First-principles data

HSE06 gives the hexagonal Ti4AlSiC2 (11-20) surface (P-6m2, #187) (7.6 Å film) a work function φ of 3.20 eV.

HSE06 predicts that the orthorhombic Nb2W2Mo (110) surface (Fmm2, #42) (9.1 Å film) has a work function φ of 3.95 eV.